HSE06 predicts that a Co-on-Si substitution in sinoite (Si2N2O) (charge -1, spin 2, about C1 symmetry, nucleus: Si with 1 O at 1.63 Å and 3 N at 1.68 to 1.73 Å, 3.01 Å from the atom with the most spin) (remark: the isotropic part lacks core polarization) has a smallest-magnitude principal value of the ²⁹Si hyperfine tensor of 1.43 MHz, an intermediate-magnitude principal value of the ²⁹Si hyperfine tensor of 2.33 MHz and a largest-magnitude principal component of A(²⁹Si) of 2.57 MHz.
r²SCAN predicts that a Zn atom (bonded to 4 O; 3.92 Å from the defect) at an O vacancy holding one H (charge -1; as H on metal; the missing O was bonded to 3 In and 1 Zn; nearest metals Zn at 1.7 Å, In at 1.9 Å, In at 2.7 Å, Zn at 3.1 Å and In at 3.2 Å) in amorphous mixed oxide of indium, gallium and zinc in the atomic proportions 5:1:6 (remark: not checked against measurements; a learned potential made the glass; metals trap two of the electrons, and in HSE06 such forms are almost never as stable as charge +1; without the cell's charged background, about 0.2 eV higher per unit of positive charge; with the core hole its sign may differ) has an initial-state Zn 1s core-level binding energy shift relative to the Zn average in the defect-free film of -0.27 eV and an initial-state contribution to the Zn 1s binding energy shift, referenced to the same atom with no defect present of 0.03 eV.
r²SCAN gives trivalent Ge center back-bonded to two Ge atoms and one O atom near the Ge(001)/GeO2 interface (0.9 Å into the Ge from interface 1, total charge 0, reaction: among the atoms of Ge-Cl + H2O, a step that breaks Ge-Cl and O-H and forms Ge-O, Ge-Cl, Ge-O and O-H) (remark: one path at one site in one model; a more direct path may be much lower; may include a change elsewhere in the stack; more than one step, with one saddle converged; only H's modes are counted, with one too many at the saddle; not checked against measurements) a ΔE_ZPE‡ (forward, H) of -0.099 eV, a ΔZPE of the forward barrier for D of -0.070 eV, a zero-point contribution to the barrier of the back reaction with hydrogen of -0.049 eV, a zero-point shift of the backward barrier, ²H of -0.035 eV, a zero-point energy contribution to ΔE of reaction, with hydrogen of -0.050 eV and a reaction ZPE change, products minus reactants, with D of -0.035 eV.
DLPNO-CCSD(T)/CBS//B3LYP-D4 plus ωB97M-V/SMD solvation predicts that the aqueous cleavage of the Si-C bond of SiF3-CH=CH2 (a cluster model of a low-k film, as made or after a plasma) by water (associative pathway in pure water, 3 extra explicit H2O) (remark: this method missed its lab check; the change with temperature is unreliable) has a log10(k_Eyring/s⁻¹) per bond at 80 °C in pure water of -8.4 and a log10(k_Eyring/s⁻¹) per bond at 160 °C in pure water of -6.0.
r2SCAN+rVV10 predicts that the etch step *YF2 + *O + HF(g) + HF(g) → *YF2-F + *O-H + HF(g) (HF splitting its H-F bond over YF2 and O, with a second HF as the proton's relay) on surface-fluorinated bixbyite-type Y2O3(111) with 3.1 F atoms/nm² in bridging positions (supercell cross-section 1.94 nm²) (remark: not checked against measurements) has an overall reaction energy (isolated reactants to isolated products) of -1.66 eV and a reaction energy from separated reactants to separated products at the most favorable site found of -1.77 eV.
r2SCAN molecular dynamics gives the recoil ejection of Ti from the surface of initially bare TiN(100), then modified (N replaced by O: 11.2 per nm²) (kick along the outward normal to the Ti atom, which has 5 Ti-O bonds to the surface and lies 0.88 Å below the highest atom, 0.71 nm² cell at 0 K, one trajectory after a recoil of 5.955 eV) a titanium height increase Δh at 117.3 fs of 3.50 Å, a titanium height increase Δh at 153.79 fs of 4.02 Å and a titanium height increase Δh at 198.7 fs of 4.52 Å.
DD-PBE0 on HSE06 geometries gives the complex formed by an O-on-P substitution and a Cd-on-Ga substitution in cubic GaP (charge -1, spin 1/2, about C3v symmetry, nucleus: Ga with 4 P at 2.36 to 2.37 Å, 3.99 Å from the atom with the most spin, mean of 3 alike) (remark: this charge is never the stable one; probably depends on the cell's size) a site spin magnetisation (Voronoi-cell integration) of 0.007 electrons.
GGA-PBEsol predicts that the band of the O-H stretch of hydrogen-bonded OH bonded to Si (one mode per cell) at the reacting site after the step O-SiMe3* + InMe3 → O-InMe2* + SiMe4 (earlier: SiMe3(NMe2) binds at O-H and loses NMe2 as HNMe2) on SiO2(101) (α-cristobalite, 4.9 single silanols/nm²) (supercell cross-section 1.6 nm²) (remark: such values missed their lab check in r2SCAN+rVV10; another conformer than in r2SCAN+rVV10; the product may have lower forms) has a ν̃_harm of 3141 1/cm.
r²SCAN gives the complex formed by a S-on-N substitution and a Ga-on-Al substitution in wurtzite AlN in #186 (defect charge of +1) (remark: such values missed their lab check) a mean N 1s BE shift vs. defect-free bulk in the initial-state approximation (2 atoms 2.4 Å from the defect centre, lower-valued of 2 groups at this distance) of 0.74 eV, a N 1s BE(defective) − BE(pristine), initial state only, single atom, higher-valued of 2 kinds of site at 2.4 Å from the defect centre of 0.80 eV, an initial-state N 1s core-level binding energy shift relative to the pristine crystal for an atom 3.0 Å from the defect center of 0.45 eV, a ΔE_B(N 1s) relative to the perfect crystal (initial state, mean of 2 atoms 3.8 Å from the defect centre) of 0.41 eV and an initial-state N 1s core-level binding energy shift relative to the pristine crystal for an atom 5.3 Å from the defect center of 0.68 eV.
r2SCAN-D4/SMD//B3LYP-D4 gives the breaking of the In-O bond in a cluster model of In2O3, InF2(H2O)-OIn(OH)2(H2O), by HF with H3O⁺ participation in the aqueous phase (3 more waters included explicitly, 1 mol dm⁻³ etchant with its components already associated, metal first takes up the new ligand) (remark: this method missed its lab check; the change with temperature is unreliable; the metal has fewer neighbors than in many solids, so may react far more easily than its film; the metal may hold too few waters; ωB97M-V's barriers on metals are below measured ones; forms with a further bridge, which can be much lower, were left out) a log10 of the per-bond transition state theory rate in s⁻¹ at 80 °C with 1 M preformed etchant complex of 5.8.
HSE06 predicts that near-interfacial O_i defect in an a-Hf0.5Zr0.5O2/a-SiO2 stack (within amorphous Hf0.5Zr0.5O2, 1.2 Å off interface 1, attached to 3 Zr in charge state q = +1, to 3 Zr in charge state q = -2) (remark: one site in one model; the defect moves or rebonds away from this site; this method missed its lab check) has an isotropic hyperfine coupling constant A_iso of the 17O nucleus with the most spin density, charge state -1 of -55.5 MHz.
ωB97M-V/SMD//B3LYP-D4 with no outer waters predicts that [RhCl3(H2O)3] in aqueous solution (octahedral coordination, spin singlet) has a min. Rh-Cl Wiberg bond order (WBO) of 0.47, a maximum Rh–Cl Wiberg bond index of 0.59, a minimum Rh–water Wiberg bond order of 0.25 and a max Wiberg BO for Rh–aqua bonds of 0.34.
r²SCAN predicts that oxygen vacancy with 2 incorporated fluorine atoms near the interface of amorphous HfO2 on amorphous InGaZnO4 (depth in a-InGaZnO4 = 2.0 Å, relative to interface 2) (remark: one site in one model; a nearby site is lower; a lower state of another sort isn't counted; a lower structure may be missing; the defect moves or rebonds away from this site; not checked against measurements) has a passivation energy gain relative to 2 free F atoms (positive = bound), for charge +2 both with and without the added atoms of 6.96 eV, a passivation energy gain relative to 2 free F atoms (positive = bound), for the Fermi level at E_V in a-InGaZnO4 of 6.96 eV and a binding energy of 2 F relative to free atoms (positive = bound), with the Fermi level at midgap of amorphous InGaZnO4 of 6.96 eV.
r2SCAN+rVV10//rev-vdW-DF2 predicts that the sublimation Li2(hmds)2(C4H10O)2(s) → Li2(hmds)2(C4H10O)2(g) (C4H10O has SMILES CCOCC) (molecular crystal, space group P-4n2, 2 formula units per primitive cell) (remark: the same calculation in rev-vdW-DF2 missed its lab check on differences between like compounds) has a sublimation enthalpy ΔH_sub at 298 K of 150.0 kJ mol⁻¹.
rev-vdW-DF2 predicts that Ir(C2H4)2Cp adsorbed on Ir(111) precovered with 5.0 O per nm² (cell cross-section 1.61 nm^2) (remark: this method missed its lab check on clean surfaces) has a formation energy (against Ir(C2H4)2Cp(g)) of -1.09 eV and a ΔΔE_ads vs. clean surface (positive = weaker binding) of -0.02 eV.
HSE06 gives Mn on Ga's site next to a vacancy of Ga in wurtzite GaN in P63mc (charge -3, spin 2, about Cs symmetry, nucleus: Ga with 4 N at 1.92 to 1.96 Å, 3.19 Å from the atom with the most spin, mean of 2 alike) (remark: may be spin-contaminated; the isotropic part lacks core polarization) a smallest-magnitude principal value of the ⁶⁹Ga hyperfine tensor of 7.77 MHz, a ⁶⁹Ga A-tensor eigenvalue of intermediate magnitude of 8.84 MHz and a ⁶⁹Ga principal hyperfine coupling constant (largest in magnitude) of 10.3 MHz.
r²SCAN gives O vacancy close to the GaN(0001)/Al2SiO5 interface (1.1 Angstrom into the amorphous Al2SiO5 layer from interface 2, the N-face (000-1) GaN/Al2SiO5 interface, site bonded to 2 Al, 1 Si) (remark: one site in one model; a lower structure may be missing; the same calculation in HSE06 missed its lab check) an effective correlation energy U for defect charge q = +1 of -1.15 eV.
PBEsol on HSE06 geometries gives the complex formed by interstitial O and a Zr-on-Hf substitution in polar orthorhombic HfO2 in #29 (charge -1, spin 1/2, about C1 symmetry, nucleus: Hf with 7 O at 2.05 to 2.22 Å, 2.07 Å from the atom with the most spin) (remark: this charge is never the stable one; the electron may be partly the host's own) a site spin magnetisation (Voronoi-cell integration) of -0.006 electrons.
transition-state theory on r2SCAN+rVV10 predicts that the etch step CF4(g) → CF3 (on 1 C) + F (on 1 C) (CF4 breaking its C-F bond) on bare 2×1-reconstructed diamond(100) with symmetric dimers (supercell cross-section 1.01 nm²) (remark: not checked against measurements; r2SCAN+rVV10's magnetism here may be an artefact) has a log10(r/s⁻¹) for barrier crossing per vacant site from the gas at 1 Torr and 25 °C of -27.1, a log10(r/s⁻¹) for barrier crossing per vacant site from the gas at 1 Torr and 250 °C of -14.0, a log10(r/s⁻¹) for barrier crossing per vacant site from the gas at 1 Torr and 600 °C of -6.8, a decadic logarithm of the barrier-crossing rate constant in s⁻¹ from the adsorbed state at 25 °C of -20.4 and a decadic logarithm of the barrier-crossing rate constant in s⁻¹ from the adsorbed state at 250 °C of -6.0.
ωB97M-V/SMD//B3LYP-D4 predicts that the aqueous cleavage of the Si-N bond of Si(NH2)3-N(SiH3)2 (a cluster model of silicon nitride) by HF with H3PO4 (3 further explicit waters, etchant at 1 mol/L, its parts already together, associative path) (remark: this method missed its lab check) has a third-intermediate (adduct) electronic energy relative to the reactants at infinite separation of -253.8 kJ mol⁻¹, a ΔE_el(separated reactants → TS4, Si–F scission) of -133.4 kJ mol⁻¹, an electronic energy change from the separate reactants to the fourth intermediate (adduct) of -135.2 kJ mol⁻¹, a ΔE_el(INT5, adduct) vs. separated reactants of -169.4 kJ mol⁻¹, an electronic energy of the sixth transition state relative to the separated reactants (H transfer) of -161.7 kJ/mol and an electronic energy of the sixth intermediate relative to the separated reactants (adduct) of -204.1 kJ/mol.
r2SCAN+rVV10 gives EtNH2 adsorbed on Si(111), with one H on each top Si atom (non-dissociative adsorption, θ = 0.87 nm⁻²) (remark: not checked against measurements) an adsorption energy (negative if bound) of -0.23 eV.
DD-r2SCAN gives Fe on Hf's site in HfZrO4 in Pc (net spin 4 μB at charge +2 and 5 μB at charge +1, in a metastable form at charge +1) (remark: the same atoms are lower as another defect; a lower electronic state was found; the host also self-traps holes; such values missed their lab check) a vertical photoionization energy for hole emission from charge state +2 of 2.14 eV.
rev-vdW-DF2 gives the band of the antisymmetric Ta-N stretch of NH bonded to three Ta (mixed with the skeletal bend at NH bonded to three Ta; the higher in wavenumber of 2 such; 7 modes per cell) on θ-TaN(0001), with a full layer of NH in the places of the next N (supercell cross-section 0.9 nm²) (remark: not checked against measurements; an idealized termination) an infrared intensity per cell for polarization perpendicular to the surface of 0.0 km/mol.
harmonic transition-state theory on RPBE//rev-vdW-DF2 predicts that WBr* → W* + Br* on tetragonal WSi2(112), Si termination plus 14.5 Si/nm² preadsorbed (cell cross-section 1.24 nm^2) (remark: the surface itself rearranges; the layer rearranges into a lower form than its reference; the barrier may be too high, as the path starts above the reactants' lowest state; the search may have missed a lower arrangement of the layer) has a log10 k_fwd (s⁻¹) at 200 °C of 4.3, a log10 k_fwd (s⁻¹) at 300 °C of 5.7 and a log10 k_fwd (s⁻¹) at 400 °C of 6.7.
PBEsol on rescaled r2SCAN geometries gives a free-standing 0.43 nm thick (11-20) film of Al3Ir in #194 (2-layer slab at 300 K, current in the [1-100] direction) (remark: not checked against measurements) a conductance per unit width in the ballistic limit (Fermi energy shifted by -0.2 eV) of 2.70 G₀/nm, a conductance per unit width in the ballistic limit (Fermi energy shifted by -0.1 eV) of 2.29 G₀/nm, a conductance per unit width in the ballistic limit (Fermi energy shifted by +0.1 eV) of 3.85 G₀/nm and a conductance per unit width in the ballistic limit (Fermi energy shifted by +0.2 eV) of 3.50 G₀/nm.
ωB97M-V/SMD//B3LYP-D4 predicts that the first transition state in the aqueous oxidation of the Si-Si bond of SiH(OSiH3)2-SiH3 (a cluster model of silicon's native oxide) by H2O2 with F⁻ (3 further explicit waters, etchant at 1 mol/L, its parts already together, multistep oxidation; at this point: Si-O forms and H transfer) has a Si–Si(leaving group) Wiberg bond index of 0.92, an intrinsic atomic orbital partial charge on the central silicon atom of 1.18 e, an IAO partial charge of the leaving silicon atom of 0.33 e and a Si-O Wiberg bond order (forming bond) of 0.34.
PBEsol on HSE06 geometries predicts that the complex formed by a N-on-O substitution and a N-on-O substitution in tetragonal rutile SnO2 (charge 0, spin 1, about C2h symmetry, nucleus: N with 3 Sn at 2.10 to 2.11 Å, part of the defect and with the most spin, mean of 2 alike) has a ¹⁴N isotropic hyperfine coupling constant of 11.5 MHz, a ¹⁴N anisotropic hyperfine constant b (A∥ = a + 2b) of 18.8 MHz, a quadrupolar coupling constant C_Q for nitrogen-14 of 3.61 MHz and a site spin magnetisation (Voronoi-cell integration) of 0.852 electrons.
PBEsol (partly with r2SCAN force constants) + T-matrix and Boltzmann transport predicts that interstitial Ni in monoclinic ZrO2 in P21/c (charge +2, no free-carrier scattering, 1e20 defects/cm³, axes a < b < c) (remark: the same calculation in r2SCAN missed its lab check on dopants that give free carriers; the defect's scattering is probably a little low; the host's anharmonic force constants fit less well than usual) has a κ_L along a at 300 K of 9.16 W m-1 K-1, a b-axis lattice thermal conductivity κ_lat at 300 K of 10.9 W m-1 K-1 and a lattice thermal conductivity perpendicular to the ab plane at 300 K of 8.13 W m-1 K-1.
HSE06 on r2SCAN geometries gives an O atom (bonded to 1 Ga and 3 Zn at 1.87 to 2.11 Å) in amorphous mixed oxide of indium, gallium and zinc in the atomic proportions 5:1:3 (defect-free quenched configuration #5) (remark: such values missed their lab check; a learned potential made the glass; the sign means little, as η is near 1) a ¹⁷O NMR quadrupolar coupling parameter C_Q of -2.90 MHz.
CCSD(T)//ωB97X-D3(BJ) predicts that the gas-phase dissociative electron attachment e⁻ + AlCl2(OPh) → AlCl2 + OPh⁻ (remark: not checked against measurements) has a thermochemical reaction threshold ΔE(0 K) of 1.94 eV.
rev-vdW-DF2 predicts that an ordered monolayer of the alkyne C8H6 (R-C≡CH → RCC* + ½ H2, R = phenyl) on bare Ag(111) substrate (3.47 × 10¹⁴ molecules/cm², 1 per cell) (remark: this kind of calculation missed its lab check; such changes were mostly too negative) has a ΔWF upon coating of -1.19 eV.
DD-r2SCAN predicts that a N-on-O substitution in zircon-type HfSiO4 (N↑ − N↓ equivalent to 1 μB at q = 0 and 0 μB at q = -1) has an acceptor ionization energy (0/-) of 3.48 eV and an E_CBM - E(0/-) of 5.11 eV.